Calculated properties

Compound; Symmetry; System; Theory; Remark; Result
noncrystalline SiO2 surface with 4.1 OH per 100 Å²; -; "etch step (*O)SiF3 + CF4(g) → *OCF3 + SiF4(g) (CF4 breaking the last Si-O back bond; once the site has reacted with 2 HF), Si site, reactant r(Si-F) = 1.56, 1.57, 1.57 Å and r(Si-O) = 1.60 Å, rupture of the 1.60 Å bond, A_cell = 1.45 nm²"; transition-state theory on r2SCAN+rVV10; "this method missed its lab check on barriers; one patch of a glass that a learned potential made; one site of one small amorphous model; the surface is metastable, as it has a lower form"; "base-10 logarithm of the reaction rate in s⁻¹ per unoccupied site, starting from the gaseous reactant at 1 Torr and 25 °C -41.0; base-10 logarithm of the reaction rate in s⁻¹ per unoccupied site, starting from the gaseous reactant at 1 Torr and 250 °C -22.7; base-10 logarithm of the reaction rate in s⁻¹ per unoccupied site, starting from the gaseous reactant at 1 Torr and 600 °C -12.7; log base 10 of the per-second reaction rate constant of the adsorbed species at 25 °C -35.2; log base 10 of the per-second reaction rate constant of the adsorbed species at 250 °C -15.1; log base 10 of the per-second reaction rate constant of the adsorbed species at 600 °C -4.3"
amorphous InGaZnO4 (a-InGaZnO4); -; "In atom (bonded to 6 O; to 5 O without the defect; 3.83 Å from the defect) at interstitial H (charge -1; as H on metal; nearest metals Ga at 1.6 Å, Zn at 2.0 Å, Ga at 2.8 Å, In at 3.0 Å and Ga at 3.3 Å)"; LAK on r2SCAN geometries; "such values missed their lab check, which had only other elements; a learned potential made the glass; usually not the lowest form at this charge; includes a lasting rearrangement of the glass"; nuclear quadrupole interaction constant C_Q(¹¹⁵In) 229 MHz
clean Si0.75Ge0.25(001)-2×1; -; band of the Ge-H stretch of GeH3 bonded to Si (one mode per cell) at the reacting site after the step GeH4(g) → GeH3* + H* (at the two atoms of one dimer (bare Si and bare Si)), A_cell = 2.4 nm²; rev-vdW-DF2; the product may have lower forms; harmonic frequency 2054 cm-1
CrB-type CaSi; -; -; PBEsol; not checked against measurements; "specific Sharvin conductance, (111) plane 0.346 ×10¹⁵ S/m²; orientation-averaged ballistic conductance per unit area 0.308 ×10¹⁵ S/m²"
YIr2Si2; P4/nmm; DFT-r2SCAN optimised crystal structure; r2SCAN + SOC; -; "product of bulk resistivity and electron mean free path for current along a, with constant mean free path 12.5 ×10⁻¹⁶ Ω m²; product of bulk resistivity and electron mean free path for current along c, with constant mean free path 37.7 ×10⁻¹⁶ Ω m²; ρ0λ from the directionally averaged conductivity in the constant-mean-free-path approximation 16.1 ×10⁻¹⁶ Ω m²"
wurtzite Al0.75Sc0.25N with Y on 16.7% of the cation sites; -; (0001) film at +2% biaxial strain, one quasi-random Al28Sc12Y8N48 cell, lowest unconstrained path found for polarization reversal in 48 formula units; PBEsol; not checked against measurements; switching barrier Eb 33.1 meV per formula unit
the gas-phase oxidative addition Ru(acac)2(CO) + HCl → RuH(acac)2Cl(CO); -; acac: acetylacetonate; ωB97M-V//ωB97X-D3(BJ); this method missed its lab check on activation energies; enthalpy of the singlet transition state relative to the separated reactants at 298 K 52.2 kJ/mol
decomposition of adsorbed IrCl to Ir and Cl adatoms on Ir(111) precovered with 5.8 × 10¹⁴ I atoms/cm²; -; lateral cell area: 1.03 nm²; rev-vdW-DF2; -; "Ir–Cl distance in the transition state, breaking bond 2.77 Å; ν‡ (magnitude of the imaginary frequency, fixed slab) 72 cm-1; net atomic Bader charges summed over the adsorbate in the transition state -0.38 e; ZPE correction to the forward barrier -0.01 eV"
bare C54-TiSi2(001); -; "tetrakis(dimethylamido)hafnium adsorbed on a full inhibitor layer of 3-hexyne (bound by hexyne → C6H9* + H*; 2.6 per nm²), less one molecule per cell,, 1.57 nm² cell"; transition-state theory on optB88-vdW//r2SCAN+rVV10; "not checked against measurements; the slab has a lower form; with estimated vibrations"; "activation energy for molecular desorption from the Arrhenius equation at 250 °C 1.81 eV; log10 of the rate constant for non-dissociative desorption in s⁻¹ at 150 °C 2.4; log10 of the rate constant for non-dissociative desorption in s⁻¹ at 250 °C 6.6; log10 of the rate constant for non-dissociative desorption in s⁻¹ at 350 °C 9.4"
a-In-Ga-O (cation ratio In:Ga = 3:1); -; "O atom (bonded to 3 Ga; 3.65 Å from the defect) at an O vacancy holding two H (charge 0; as two H on metals; the missing O was bonded to 2 In and 2 Ga; nearest metals Ga at 2.1 Å, In at 2.1 Å, Ga at 2.2 Å, In at 2.5 Å and Ga at 3.3 Å)"; LAK on r2SCAN geometries; "such values missed their lab check; a learned potential made the glass"; nuclear quadrupole coupling constant C_Q of ¹⁷O 3.09 MHz
Mo (110), bare; -; "reaction Mo(CO)6 → Mo(CO)5* + CO* at a full inhibitor layer of isopropanol (bound by iPrOH → C3H7O* + ½ H2; 3.9 per nm²), less one molecule per cell,, 1.54 nm² supercell, gas pressure 10 Pa"; transition-state theory on optB88-vdW//r2SCAN+rVV10; "not checked against measurements; from a constrained structure, not a true saddle; the inhibitors move aside, over an unknown barrier; with estimated vibrations"; "log10 of the backward rate constant (s⁻¹) at 250 °C 11.4; log10 of the reaction probability at 250 °C 0.0"
a-In-Zn-O (cation ratio In:Zn = 1:1); -; "In atom (bonded to 5 O and 1 H; to 6 O without the defect; 2.44 Å from the defect) at an O vacancy holding one H (charge +1; as H on metal; the missing O was bonded to 3 In and 1 Zn; nearest metals In at 2.0 Å, In at 2.3 Å, In at 2.5 Å, Zn at 2.6 Å and Zn at 2.6 Å)"; HSE06 on r2SCAN geometries; "such values missed their lab check, which had only other elements; a learned potential made the glass"; nuclear quadrupole interaction constant C_Q(¹¹⁵In) -376 MHz